Calculated properties

Formula & Case & Functional & Remark & Energy of the heaped or upright form less the flat-lying form [eV] \\
\hline
5-atom Cu cluster on TiN(111), with a full layer of O in the places of the next N, and H on one O in three & unreacted with the surface & r2SCAN+rVV10 & this method missed its lab check; an idealized termination; the flat form isn't level & -0.21 \\
Mo_3 cluster on a 1T-PtSe2 monolayer & unreacted with the surface & rev-vdW-DF2 & the same calculation in r2SCAN+rVV10 missed its lab check; rests on an intact structure that is metastable against reacting with the surface; a lower structure may have been missed; the flat form isn't level & 0.42 \\
cluster of 6 Ru atoms on adsorbate-free tetragonal W2N(001) isostructural with β-Mo2N & unreacted with the surface & RPBE & the same calculation in r2SCAN+rVV10 missed its lab check; a larger cell may hold a lower, longer shape; rests on an intact structure that is metastable against reacting with the surface; the surface is metastable, as it has a lower form; the flat form isn't level & -0.02 \\
Rh_2 supported on α-cristobalite SiO2(101) with Si-CH3 groups at a coverage of 4.9 nm⁻² & unreacted with the surface & HSE06+D3(BJ)//r2SCAN+rVV10 & the same calculation in r2SCAN+rVV10 missed its lab check; rests on an intact structure that is metastable against reacting with the surface; the program warned about an electronic state & 0.39 \\
a 5-atom Zn cluster on Si(111), with one H on each top Si atom & unreacted with the surface & PBEsol & the same calculation in r2SCAN+rVV10 missed its lab check; the flat form isn't level & -0.05 \\
adsorbed Ti cluster of size n = 4 on Ru(0001) & unreacted with the surface & RPBE & the same calculation in r2SCAN+rVV10 missed its lab check & 3.24 \\
supported In_4 cluster on bare θ-TaN(0001), Ta-terminated & unreacted with the surface & RPBE & the same calculation in r2SCAN+rVV10 missed its lab check; a larger cell may hold a lower, longer shape & 1.10 \\
a 3-atom Ni cluster on monolayer h-BN & unreacted with the surface & r2SCAN+rVV10 & this method missed its lab check & -0.62 \\
Ru_5 on clean RuAl(110) & unreacted with the surface & RPBE & the same calculation in r2SCAN+rVV10 missed its lab check & 0.81 \\
adsorbed W cluster of size n = 4 on Cu(111) & unreacted with the surface & RPBE & the same calculation in r2SCAN+rVV10 missed its lab check; rests on an intact structure that is metastable against reacting with the surface & 0.49 \\
adsorbed Ir cluster of size n = 6 on Mo(110) & unreacted with the surface & PBEsol & the same calculation in r2SCAN+rVV10 missed its lab check & 2.75 \\
Al_4 on clean GaAs(110) & unreacted with the surface & r2SCAN+rVV10 & this method missed its lab check; may include a change of the surface itself; the flat form isn't level & 0.30 \\
adsorbed Ni cluster of size n = 4 on Rh(111) & unreacted with the surface & PBEsol & the same calculation in r2SCAN+rVV10 missed its lab check & 1.02 \\
adsorbed Ta cluster of size n = 4 on W(110) & unreacted with the surface & PBEsol & the same calculation in r2SCAN+rVV10 missed its lab check & 2.92 \\
a 5-atom Ta cluster on monolayer WSe2 & unreacted with the surface & r2SCAN+rVV10 & this method missed its lab check; rests on an intact structure that is metastable against reacting with the surface; the program warned about an electronic state; the flat form isn't level & -2.11 \\
Rh_4 on clean TaC(100) & unreacted with the surface & r2SCAN+rVV10 & this method missed its lab check & 0.94 \\
Ir4 cluster on defective freestanding 1L-MoS2, with 1 of every 16 top-face S atoms missing & unreacted with the surface & r2SCAN+rVV10 & this method missed its lab check & -1.66 \\
6-atom palladium nucleus on the clean monoclinic HfO2(-111) surface & unreacted with the surface & r2SCAN+rVV10 & this method missed its lab check; rests on an intact structure that is metastable against reacting with the surface & -0.59 \\
Sb_4 on clean AlN(10-10) & unreacted with the surface & r2SCAN+rVV10 & this method missed its lab check & 1.26 \\
Ru_5 on clean RuO2(110) & unreacted with the surface & PBEsol & the same calculation in r2SCAN+rVV10 missed its lab check; the slab's magnetism may be an artefact & -0.58 \\
Al_5 on clean α-Al2O3(0001) & unreacted with the surface & PBEsol & the same calculation in r2SCAN+rVV10 missed its lab check; the flat form isn't level & -0.14 \\
a 4-atom Ir cluster on bare MgO(100) & unreacted with the surface & rev-vdW-DF2 & the same calculation in r2SCAN+rVV10 missed its lab check; the flat form isn't level & -1.13 \\
W_3 on clean α-MoO3(010) & unreacted with the surface & PBEsol & the same calculation in r2SCAN+rVV10 missed its lab check; an atom lies within the surface; may include a change of the surface itself; rests on an intact structure that is metastable against reacting with the surface; the flat form isn't level & -0.47 \\
Ta_6 cluster on graphene & unreacted with the surface & r2SCAN+rVV10 & this method missed its lab check & -3.07 \\